{"compound": "TiSnS4", "space_group": "P-3m1, No. 164", "system": "ε_biax = +1.6% in the (0001) plane", "method": "PBE+D3(BJ)", "a [Å]": 3.587, "unit cell dimension c [Å]": 11.23, "crystal density [g/cm^3]": 3.911, "mean NN distance [Å]": 2.512, "shortest Ti nearest-neighbour distance [Å]": 2.463, "maximum distance from Ti to its first-shell neighbors [Å]": 2.463}
{"compound": "ZnIn2SiO6", "space_group": "I4/m", "method": "DFT-LDA", "a [Å]": 5.323, "unit cell dimension c [Å]": 7.066, "crystal density [g/cm^3]": 6.952, "mean NN distance [Å]": 1.852}
{"compound": "Ba2GaTaO6", "space_group": "P4/mmm, No. 123", "method": "GGA-PBE", "a [Å]": 4.054, "unit cell dimension c [Å]": 8.310, "crystal density [g/cm^3]": 7.554, "mean NN distance [Å]": 2.159}
{"compound": "ordered W0.5Mo0.5S1.75Se0.25", "space_group": "P3m1, No. 156", "system": "P = 2 GPa", "method": "r²SCAN+D3(BJ)", "a [Å]": 3.168, "unit cell dimension c [Å]": 24.25, "crystal density [g/cm^3]": 6.797, "mean NN distance [Å]": 2.407, "shortest S nearest-neighbour distance [Å]": 2.395, "maximum distance from S to its first-shell neighbors [Å]": 2.402}
{"compound": "Co2B", "space_group": "I4/mcm", "system": "-1.5% biaxial strain in the (001) plane", "method": "GGA-PBE", "a [Å]": 4.874, "unit cell dimension c [Å]": 4.325, "crystal density [g/cm^3]": 8.318, "mean NN distance [Å]": 2.108, "shortest B nearest-neighbour distance [Å]": 2.108, "maximum distance from B to its first-shell neighbors [Å]": 2.162, "experiment": "unstrained Co2B (CuAl2 type (C16), I4/mcm): a = 5.01, c = 4.21 Å; unstrained Co2B (I4/mcm): density 8100 kg/m³"}
{"compound": "ordered W0.5Mo0.5Se2", "space_group": "Pmma, No. 51", "system": "ε_biax = -2% in the (100) plane", "method": "PBE+D3(BJ)", "a [Å]": 12.84, "unit-cell parameter b [Å]": 3.212, "unit cell dimension c [Å]": 5.563, "crystal density [g/cm^3]": 8.621, "mean NN distance [Å]": 2.517, "shortest W nearest-neighbour distance [Å]": 2.517}
{"compound": "CoPd", "space_group": "P-6m2", "system": "-1.5% uniaxial strain along [0001]", "method": "GGA-PBEsol", "a [Å]": 2.663, "unit cell dimension c [Å]": 4.123, "crystal density [g/cm^3]": 10.84, "mean NN distance [Å]": 2.572, "shortest Pd nearest-neighbour distance [Å]": 2.572, "maximum distance from Pd to its first-shell neighbors [Å]": 2.663}
{"compound": "TiNbCo4", "space_group": "Pmma, No. 51", "method": "GGA-PBEsol", "a [Å]": 4.668, "unit-cell parameter b [Å]": 4.666, "unit cell dimension c [Å]": 6.602, "crystal density [g/cm^3]": 8.695, "mean NN distance [Å]": 2.454, "shortest Nb nearest-neighbour distance [Å]": 2.712}